Simulation summary

reaction Ti(Cp)* → Ti* + (Cp)* on Si/Ti-terminated C54-TiSi2(131) (axes a < b < c) by RPBE//rev-vdW-DF2 (remark: a much lower path may exist) -> activation energy from the adsorbed reactant 1.84 eV
HfO2 (space group Pca21), interstitial H, charge 0, spin 1/2, about C1 symmetry, nucleus: Hf with 7 O at 2.03 to 2.27 Å, 4.66 Å from the atom with the most spin by DD-PBE0 on HSE06 geometries (remark: this charge is never the stable one; the electron may be partly the host's own) -> site spin magnetisation (Voronoi-cell integration) 0.006 electrons
the gas-phase dissociative electron attachment e⁻ + InBr3(SMe2) → InBr2(SMe2) + Br⁻ by B2GP-PLYP-D3(BJ)//ωB97X-D3(BJ) (remark: not checked against measurements) -> 0 K thermochemical limit for the reaction 0.20 eV
substrate-free ZrO2 film with a thickness of 6 cation layers, cut parallel to the (001) plane of the polar Pca21 crystal, polar axis c, with 4 H2O taken up on each face per 27 Å² cell, faces named by its polarization as cut by r2SCAN+rVV10 (remark: not checked against measurements; the film left that phase as it relaxed, and what it became depends on the search) -> cation-plane spacing d(1–2), numbered inwards from the face at the positive end of the polarisation 2.769 Å, cation-plane spacing d(2–3), numbered inwards from the face at the positive end of the polarisation 2.366 Å, cation-plane spacing d(3–4), numbered inwards from the face at the positive end of the polarisation 2.808 Å, cation-plane spacing d(4–5), numbered inwards from the face at the positive end of the polarisation 2.363 Å, cation-plane spacing d(5–6), numbered inwards from the face at the positive end of the polarisation 2.780 Å